{"formula": "ordered Hf0.5Zr0.5O2", "sg": "Pc", "case": "Ag replacing Hf, polar orthorhombic phase, Hf and Zr in alternate (001) planes, charge +1, spin 1, about C1 symmetry, nucleus: O with 2 Hf at 2.13 to 2.30 Å, 2 Zr at 2.15 to 2.30 Å and 1 O at 2.35 Å, 2.35 Å from the atom with the most spin", "xc": "DD-PBE0 on HSE06 geometries", "remark": "a lower, rearranged state exists", "isotropic ¹⁷O hyperfine coupling a [MHz]": -13.3, "axial ¹⁷O hyperfine coupling b (A∥ = a + 2b) [MHz]": -11.6, "quadrupole coupling eQVzz/h of ¹⁷O [MHz]": 2.02, "net spin on the atom (in its Voronoi cell) [electrons]": 0.136}
{"formula": "hafnium oxide (HfO2)", "sg": "Pca21", "case": "Ti–Mg complex (Ti_Hf–Mg_Hf), charge -1, spin 1/2, about C1 symmetry, nucleus: O with 3 Hf at 2.03 to 2.22 Å, 2.58 Å from the atom with the most spin", "xc": "r2SCAN on HSE06 geometries", "remark": "this charge is never the stable one; the electron may be partly the host's own; in a test radical the isotropic part was over 25% off the all-electron value", "isotropic ¹⁷O hyperfine coupling a [MHz]": -17.5, "axial ¹⁷O hyperfine coupling b (A∥ = a + 2b) [MHz]": -15.3}
{"formula": "alpha-Al2O3", "sg": "R-3c", "case": "Co on Al's site, charge -1, spin 3/2, about C3 symmetry, nucleus: O with 3 Al at 1.81 to 1.92 Å and 1 Co at 1.97 Å, 1.97 Å from the atom with the most spin, mean of 3 alike", "xc": "HSE06", "isotropic ¹⁷O hyperfine coupling a [MHz]": -13.3, "axial ¹⁷O hyperfine coupling b (A∥ = a + 2b) [MHz]": -2.93, "quadrupole coupling eQVzz/h of ¹⁷O [MHz]": 2.07, "field-gradient asymmetry η": 0.61, "net spin on the atom (in its Voronoi cell) [electrons]": 0.047, "net s spin on the atom (in its PAW sphere) [electrons]": 0.005}
{"formula": "zirconium silicate (ZrSiO4)", "sg": "I41/amd", "case": "P replacing Si, charge 0, spin 1/2, about Cs symmetry, nucleus: O with 1 P at 1.55 Å and 2 Zr at 2.24 to 2.35 Å, 4.35 Å from the atom with the most spin, mean of 2 alike", "xc": "HSE06", "remark": "this charge is never the stable one", "isotropic ¹⁷O hyperfine coupling a [MHz]": -2.87, "axial ¹⁷O hyperfine coupling b (A∥ = a + 2b) [MHz]": -0.18, "quadrupole coupling eQVzz/h of ¹⁷O [MHz]": -5.54, "field-gradient asymmetry η": 0.36, "net spin on the atom (in its Voronoi cell) [electrons]": 0.001}
{"formula": "beta-Ga2O3", "sg": "C2/m", "case": "Mg on Ga's site next to Zn on Ga's site, charge 0, spin 1, on the Ga site with 4 O at a mean 1.84 Å and the Ga site with 6 O at a mean 2.00 Å, about C1 symmetry, nucleus: O with 3 Ga at 1.87 to 2.00 Å, 3.97 Å from the atom with the most spin", "xc": "PBEsol on HSE06 geometries", "remark": "the ground state is unsure", "isotropic ¹⁷O hyperfine coupling a [MHz]": -16.1, "axial ¹⁷O hyperfine coupling b (A∥ = a + 2b) [MHz]": -18.9, "quadrupole coupling eQVzz/h of ¹⁷O [MHz]": 1.44, "net spin on the atom (in its Voronoi cell) [electrons]": 0.237}
{"formula": "m-zirconia", "case": "vacancy–Ge complex (V_O–Ge_Zr), charge -1, spin 1/2, on the O site with 3 Zr at a mean 2.09 Å, about C1 symmetry, nucleus: O with 3 Zr at 2.08 to 2.16 Å, 2.97 Å from the atom with the most spin", "xc": "PBEsol on HSE06 geometries", "isotropic ¹⁷O hyperfine coupling a [MHz]": -7.05, "axial ¹⁷O hyperfine coupling b (A∥ = a + 2b) [MHz]": -1.03, "quadrupole coupling eQVzz/h of ¹⁷O [MHz]": 1.71, "net spin on the atom (in its Voronoi cell) [electrons]": 0.016}
{"formula": "alpha-quartz SiO2", "sg": "P3221", "case": "Hf on Si's site next to Mg on Si's site, charge -1, spin 1/2, about C1 symmetry, nucleus: O with 1 Si at 1.58 Å and 1 Mg at 1.88 Å, 2.41 Å from the atom with the most spin", "xc": "r2SCAN on HSE06 geometries", "remark": "HSE06, which gave the structure, may spread the hole too far; in a test radical the isotropic part was over 25% off the all-electron value", "isotropic ¹⁷O hyperfine coupling a [MHz]": -52.5, "axial ¹⁷O hyperfine coupling b (A∥ = a + 2b) [MHz]": -36.0}
{"formula": "periclase (magnesium oxide)", "case": "Li–B complex (Li_Mg–B_Mg), charge -1, spin 1/2, about Cs symmetry, nucleus: O with 1 B at 1.51 Å, 4 Mg at 2.07 to 2.33 Å and 1 Li at 2.13 Å, 1.51 Å from the atom with the most spin, mean of 2 alike", "xc": "DD-PBE0 on HSE06 geometries", "isotropic ¹⁷O hyperfine coupling a [MHz]": -59.5, "axial ¹⁷O hyperfine coupling b (A∥ = a + 2b) [MHz]": -7.36, "quadrupole coupling eQVzz/h of ¹⁷O [MHz]": -4.59, "net spin on the atom (in its Voronoi cell) [electrons]": 0.048}
{"formula": "wurtzite ZnO", "sg": "P63mc", "case": "Ag on Zn's site next to a vacancy of Zn, charge 0, spin 1/2, about Cs symmetry, nucleus: O with 4 Zn at 1.97 to 1.98 Å, 2.98 Å from the atom with the most spin, mean of 2 alike", "xc": "HSE06", "isotropic ¹⁷O hyperfine coupling a [MHz]": -4.02, "axial ¹⁷O hyperfine coupling b (A∥ = a + 2b) [MHz]": -5.41, "quadrupole coupling eQVzz/h of ¹⁷O [MHz]": -0.45, "field-gradient asymmetry η": 0.45, "net spin on the atom (in its Voronoi cell) [electrons]": 0.028, "net s spin on the atom (in its PAW sphere) [electrons]": 0.001}
{"formula": "hafnium silicate (HfSiO4)", "sg": "I41/amd", "case": "vacancy–Ti complex (V_Si–Ti_Hf), charge -1, spin 1/2, about C2v symmetry, nucleus: O with 1 O at 1.31 Å and 2 Hf at 2.14 to 2.81 Å, with the most spin, mean of 2 alike", "xc": "DD-PBE0 on HSE06 geometries", "isotropic ¹⁷O hyperfine coupling a [MHz]": -45.1, "axial ¹⁷O hyperfine coupling b (A∥ = a + 2b) [MHz]": -87.1, "net spin on the atom (in its Voronoi cell) [electrons]": 0.497}